First-principles data

orthorhombic Y2SnSe4 in Cmcm, no. 63 by r2SCAN+rVV10 -> D_calc 5.33 g/cc